{"compound": "AlIn3N3P", "space_group": "P3m1, No. 156", "system": "substitutional C on the N site (next to 1 Al), on 1 of 12 sublattice sites", "method": "r2SCAN", "lattice constant a [Å]": 3.551, "lattice constant c [Å]": 12.05, "mean distance from the doped site to its nearest neighbour [Å]": 1.909, "change in volume per atom [%]": 0.464}
{"compound": "Nb6WRh", "space_group": "I4/mmm", "method": "r2SCAN", "lattice constant a [Å]": 4.583, "lattice constant c [Å]": 13.07}